OSc₂Si₂Sr₂ [I4/mmm, #139]
functional: GGA-PBEsol
lowest optical phonon at the zone centre (negative if imaginary): 104.9 cm⁻¹

Fr2CaH4 [I4/mmm]
functional: GGA-PBEsol
lowest optical phonon at the zone centre (negative if imaginary): 39.79 cm⁻¹
mean electronic relative permittivity: 3.787
long-wavelength refractive index (mean over directions): 1.946
birefringence (extraordinary less ordinary index): -0.026

PdTa₂ [P4/nmm, #129], external pressure of 2 GPa
functional: HSE12s
lowest optical phonon at the zone centre (negative if imaginary): 83.68 cm⁻¹

NiGe [P213]
functional: GGA-PBEsol
lowest optical phonon at the zone centre (negative if imaginary): 81.88 cm⁻¹

Pb₄S₃Se₂Sn [Imm2, #44], biaxially strained by -1% in the (100) plane
functional: GGA-PBEsol
lowest optical phonon at the zone centre (negative if imaginary): -72.54 cm⁻¹

Ba2AgAuO4 [C2/m], +2.25% shear strain between [100] and [001]
functional: GGA-PBEsol
lowest optical phonon at the zone centre (negative if imaginary): 41.57 cm⁻¹

AsKTe₂ [R3m, #160]
functional: PET-MAD-S 1.6+D3(BJ) (machine-learned potential)
lowest optical phonon at the zone centre (negative if imaginary): 64.40 cm⁻¹

AlMo₃Zr₂ [R-3m, #166]
functional: GGA-PBEsol
lowest optical phonon at the zone centre (negative if imaginary): 151.0 cm⁻¹
resistivity from phonons at 300 K (in the basal plane): 19.10 μΩ cm
resistivity from phonons at 300 K (along c): 35.47 μΩ cm
electron-phonon coupling constant λ: 0.474
electrons' mean free path at 300 K: 4.604 nm

AlBGaSb₃ [Imm2, #44]
functional: r²SCAN
lowest optical phonon at the zone centre (negative if imaginary): 59.16 cm⁻¹

Ge₃Si [Pmma, #51]
functional: SevenNet-l3i5 (machine-learned potential)
lowest optical phonon at the zone centre (negative if imaginary): 65.57 cm⁻¹

AgGaMg₂O₄ [I-42m, #121]
functional: HSE06
lowest optical phonon at the zone centre (negative if imaginary): 90.58 cm⁻¹

ε-Ag3Sn [Pmmn], -0.75% uniaxial strain along [010]
functional: PET-MAD-S 1.6 (machine-learned potential)
lowest optical phonon at the zone centre (negative if imaginary): 54.71 cm⁻¹

GeRb₂Se₄Zn [I-42m, #121], -3% (100) biaxial strain, out-of-plane dimension fixed
functional: GGA-PBEsol
lowest optical phonon at the zone centre (negative if imaginary): 52.77 cm⁻¹
mean electronic relative permittivity: 6.041
long-wavelength refractive index (mean over directions): 2.458

Cd₂HgS₂Te [P3m1, #156]
functional: Stillinger-Weber (force field)
lowest optical phonon at the zone centre (negative if imaginary): 47.37 cm⁻¹

Co₃GaMg₂ [R-3m, #166], biaxially strained by +2% in the (0001) plane
functional: SevenNet-l3i5 (machine-learned potential)
lowest optical phonon at the zone centre (negative if imaginary): 96.03 cm⁻¹

MoTiV₂ [Fm-3m, #225]
functional: PET-OMat-S (machine-learned potential)
lowest optical phonon at the zone centre (negative if imaginary): 157.6 cm⁻¹